## gaseous SiF3(OCH2CF3), name: trifluoro(2,2,2-trifluoroethoxy)silane
ωB97X-D3(BJ) results
Si-F distance (center to ligand): 1.572 Å
Si-O distance: 1.611 Å
smallest F-Si-F angle: 108 degrees
largest F-Si-F angle: 109 degrees
smallest F-Si-O angle: 108 degrees
largest F-Si-O angle: 113 degrees

## gaseous SiF2(OiPr)⁻, singlet, anion of: difluoro(isopropoxo)silicon
ωB97X-D3(BJ) results
Si-F distance (center to ligand): 1.693 Å
Si-O distance: 1.719 Å
F-Si-F angle: 95 degrees
F-Si-O angle: 98 degrees

## gaseous SiFBrI⁻, singlet, anion of: bromofluoroiodosilyl radical
ωB97X-D3(BJ) results
Si-F distance: 1.649 Å
Si-Br distance: 2.381 Å
Si-I distance: 2.625 Å
Br-Si-F angle: 97 degrees
Br-Si-I angle: 97 degrees
F-Si-I angle: 97 degrees

## second intermediate in the aqueous cleavage of the Si-F bond of Si(OH)3-F by water (helped by NH3), 3 further explicit waters, etchant at 1 mol/L, associative path; at this point: adduct
B3LYP-D4/C-PCM results
Si-F distance (bond to the leaving group): 1.758 Å

## the transition state in the aqueous cleavage of the Si-F bond of Si(SiH3)3-F (a cluster model of silicon after a halogen's etch) by acid hydrolysis with H3O⁺, no further explicit waters, etchant at 1 mol/L, direct path with no adduct; at this point: Si-O forms, Si-F breaks and H transfer
B3LYP-D4/C-PCM results
Si-F distance (bond to the leaving group): 2.446 Å
magnitude of the imaginary frequency: 202 cm-1
Si-O distance (forming bond): 2.668 Å
angle between the forming bond and the bond to the leaving group: 55 degrees

## the second transition state in the aqueous cleavage of the Si-F bond of SiH(SiH3)2-F (a cluster model of silicon after a halogen's etch) by water, 3 further explicit waters, in pure water, associative path; at this point: Si-F breaks and 2 H transfers
B3LYP-D4/C-PCM results
Si-F distance (bond to the leaving group): 2.062 Å
magnitude of the imaginary frequency: 416 cm-1

## reactant adduct in the vapor-phase protolysis step SiF4 + N2H4 → SiF3NHNH2 + HF, 2S+1 = 1
ωB97X-D3(BJ) results
Si-F distance (bond that the reaction breaks): 1.61 Å
Si-F Mayer bond order (bond that the reaction breaks): 1.05
H-N distance (bond that the reaction breaks): 1.02 Å
H-N Mayer bond order (bond that the reaction breaks): 0.98
Si-N distance (bond that the reaction forms): 2.04 Å
Si-N Mayer bond order (bond that the reaction forms): 0.70

## the product complex of the gas-phase reaction MoOF4 + SiH(OSiH3)3 → MoH(O)F3 + SiF(OSiH3)3, singlet; second reactant: a molecular model of a hydride; surface modeled: silica
ωB97X-D3(BJ) results
Si-F distance (bond that the reaction forms): 1.62 Å
Si-F Mayer bond order (bond that the reaction forms): 0.96

## gas-phase TS connecting the reactants MoOF4 and Si(NH2)(OSiH3)3 with the products MoO(NH2)F3 and SiF(OSiH3)3, singlet path; second reactant: a molecular model of an amino group on oxide; surface modeled: silicon oxynitride
ωB97X-D3(BJ) results
Si-F distance (forming bond): 1.82 Å
Si-F Mayer bond order (forming bond): 0.59

## SiF4 + AlH(CH3)2 → SiHF3 + Al(CH3)2F ligand-exchange transition state in the gas phase, step 2 of 2 along the singlet reaction coordinate
ωB97X-D3(BJ) results
Si-F distance (bond that the reaction breaks): 1.79 Å
Si-F Mayer bond order (bond that the reaction breaks): 0.64
Al-H distance (bond that the reaction breaks): 1.75 Å
Al-H Mayer bond order (bond that the reaction breaks): 0.42
Si-H distance (bond that the reaction forms): 1.62 Å
Si-H Mayer bond order (bond that the reaction forms): 0.55

## the transition state of the gas-phase reaction WF6 + cyclo[OSiH2OSiH2] → W(OSiH2OSiH2F)F5, singlet path; second reactant: a molecular model of a siloxane ring of two Si; surface modeled: silica
ωB97X-D3(BJ) results
Si-F distance (forming bond): 1.81 Å
Si-F Mayer bond order (forming bond): 0.61

## second intermediate in the aqueous cleavage of the Si-F bond of Si(OSiH3)3-F (a cluster model of fluorinated SiO2) by water (helped by NH4⁺), 3 further explicit waters, etchant at 1 mol/L, associative path; at this point: adduct
B3LYP-D4/C-PCM results
Si-F distance (bond to the leaving group): 1.750 Å